First-principles data

Formula; Space group; System; Functional; Remark; Result
rhombohedral InAsF6 (11-20) surface; R-3; d_slab = 11.4 Å; PBEsol; -; CBM depth below vacuum 4.31 eV
monoclinic Si5C7; Pm; tin on the silicon site (SnSi) (site 5 of 5), 1 of 20 replaced; LDA; doubtful: it includes the strain energy of another functional's geometry; energy of substitution 3.30 eV
rhombohedral SrRhZnIn (11-20) surface; R3m; d_slab = 4.4 Å; HSE06; doubtful: it includes the strain energy of another functional's geometry; specific surface energy 0.73 J/m^2
orthorhombic SrCuO2; -; ruthenium on the copper site (RuCu), 1 of 8 replaced; r2SCAN; doubtful: the run may have ended in a false, metastable or unconverged electronic or spin state; "degree of spin polarisation around EF -29.69 %; net spin magnetization integrated over the cell 3.996 μ_B"
monoclinic ordered Ge2.75Si0.25C; Pm; neutral germanium-site vacancy (VGe) (site 5 of 11), 48 atoms/cell; r2SCAN; -; computed ε(lowest unoccupied) − ε(highest occupied) 0.000 eV
trigonal Mg4Rh2Ag3; P-3m1; -; HSE06; -; DOS within ~0.4 eV of EF 0.232 states/eV per atom
orthorhombic ordered Hf0.5Ti0.5Se2 (110) surface; Imma; d_slab = 12.9 Å; r2SCAN; -; "avg. NN distance rNN 2.529 Å; film thickness t from the outermost nuclear positions 11.06 Å; minimum distance between any two atoms 2.422 Å"
trigonal Na2SO3; P-3; neutral sodium-on-sulfur antisite (NaS), 36 atoms/cell; HLE16; -; "computed largest gap near EF 3.335 eV; computed ε(lowest unoccupied) − ε(highest occupied) 1.421 eV"
orthorhombic ordered Hf2TiSi1.5Ge0.5; Amm2; -; r2SCAN; -; "DOS within ~0.4 eV of EF 0.716 states/eV per atom; GH 107.0 GPa; Hill-averaged Young's modulus 260.0 GPa; energy of mixing ΔE_mix (reference states: Hf2TiSi2 and Hf2TiGe2, both in space group P4/mbm) 0.773 meV atom⁻¹; polycrystalline Poisson's ratio ν (Hill average) 0.215; polycrystalline longitudinal sound velocity 5.637 km s⁻¹"
rhombohedral Ca4IrO6; R-3c; hafnium on the calcium site (HfCa) (6-fold site), 1 of 16 replaced; HSE06; -; "computed largest gap near EF 2.794 eV; computed ε(lowest unoccupied) − ε(highest occupied) 1.001 eV; net spin magnetization integrated over the cell 2 μ_B; maximum spin magnetic moment on a single atom 0.682 μ_B"
monoclinic ordered Sc2S0.5Te2.5; C2/m; -; HSE03; -; computed band gap 0.00 eV
orthorhombic Ti2Ta2Zn (100) surface; Fmmm; d_slab = 3.5 Å; PBEsol; -; computed band gap 0.00 eV
tetragonal GaTaO4; I41md; neutral oxygen-site vacancy (VO) (next to 2 Ga and 1 Ta), 48-atom host supercell, chemical potentials taken from the elemental phases; r2SCAN; doubtful: the cell isn't fully relaxed; formation energy 5.45 eV
monoclinic ordered Mg0.4Cd0.6Se0.4Te0.6 (010) surface; Cm; d_slab = 6.7 Å; PET-MAD-S 1.6 (machine-learned potential); -; specific surface energy 0.39 J/m^2
Mn2Rh3Sb; P-3m1; Fe substituting for Mn, 1 in 12; r2SCAN; -; "DOS within ~0.4 eV of EF 0.395 states/eV per atom; degree of spin polarisation around EF 7.24 %; net spin magnetization integrated over the cell 60.84 μ_B; maximum spin magnetic moment on a single atom 4.015 μ_B"
hexagonal WPt3 (10-10) surface; P63/mmc; d_slab = 9.5 Å; EAM (force field); doubtful: this method may have relaxed the cell to another structure than the given one; specific surface energy 1.92 J/m^2
KAsSeO6; P312; (11-20) surface, 4.8 Å film; HSE06; -; E_vac − E_VBM 7.87 eV
tetragonal Sr2MnO3F; P4/nmm; -; r2SCAN+rVV10; not the ground state; "DOS within ~0.4 eV of EF 0.135 states/eV per atom; degree of spin polarisation around EF 100 %; maximum spin magnetic moment on a single atom 3.371 μ_B"
3R-AgAlO2; -; nickel on the aluminum site (NiAl), Ni doping level: 25%; WC; -; computed ε(lowest unoccupied) − ε(highest occupied) 0.000 eV
rhombohedral V2Ru3Ge2 (11-20) surface; R3m; d_slab = 8.3 Å; PBEsol; -; specific surface energy 2.30 J/m^2
tetragonal LaYAgZn (110) surface; P4mm; d_slab = 10.2 Å; PBEsol; -; DOS within ~0.2 eV of EF 1.101 states/eV per atom
YAu2Ga2; I4/mmm; (100) surface, 4.0 Å film; PBEsol; -; workfunction 4.48 eV
cubic Ni4CuSe8 (001) surface; F-43m; d_slab = 14.8 Å; vdW-DF3-opt2; doubtful: it includes the strain energy of another functional's geometry; specific surface energy 0.46 J/m^2
cubic CaYPt2 (110) surface; Fm-3m; d_slab = 9.7 Å; r2SCAN; -; "avg. NN distance rNN 2.873 Å; film thickness t from the outermost nuclear positions 7.810 Å; minimum distance between any two atoms 2.839 Å"